First-principles data

With r²SCAN with HSE06 band edges, we obtain for a calcium vacancy (V_Ca) in CaCuP (#194) a (0/−1) charge transition level above the VBM of 0.01 eV, a (0/−1) charge transition level below the CBM of 0.40 eV, a (−1/−2) charge transition level above the VBM of 0.04 eV and a (−1/−2) charge transition level below the CBM of 0.37 eV.

Calculations on a carbon vacancy (V_C) in 3C-silicon carbide (#216) with HSE06 hybrid DFT yield a total magnetic moment in charge state +2 of 0 μB, a total magnetic moment in charge state +1 of 1 μB and a total magnetic moment in charge state 0 of 0 μB.

Calculations on titanium vacancy (V_Ti) diffusion in omega-titanium (path: the easiest) with r²SCAN on a learned potential's paths yield a migration barrier Em of 0.29 eV.

Calculations on the (11-1) surface of ZnSO4·H2O (C2/c) (ending in O over SOH, from the bulk band edges) with HSE06 hybrid DFT yield a CBM depth below vacuum of 3.22 eV.

Calculations on Cl on O's site in Li3BO3 (P21/c) (site 4e at 0.14 0.17 0.72, in the growth that favours it most) with r²SCAN with HSE06 band edges yield a defect formation energy at mid-gap of 2.42 eV.

With r²SCAN with HSE06 band edges, we obtain for a lanthanum-for-mercury substitution (La_Hg) in Cu2HgSnS4 (#121) (in the growth that favours it most) a defect formation energy at mid-gap of 1.40 eV.

With r²SCAN with HSE06 band edges, we obtain for hydrogen at an interstitial site (H_i) in calcium thiocyanate (#15) an E_ZPL (electron capture, initial charge 0) of 2.15 eV, a Franck-Condon shift dFC for capture of an electron by a center of charge 0 of 0.75 eV, an average phonon energy for electron capture in charge state 0 of 89 meV, a lower limit on the Huang–Rhys factor for electron capture by a center of charge 0 of 8.4, a classical energy barrier to non-radiative electron capture by the defect in charge state 0 of 0.66 eV and a luminescence peak if a centre of charge 0 captures an electron radiatively of 1.40 eV.

Calculations on the (0001) surface of MnBe2 (P63/mmc) (ending in Mn over Be) with r2SCAN meta-GGA yield a vacuum work function of 4.53 eV.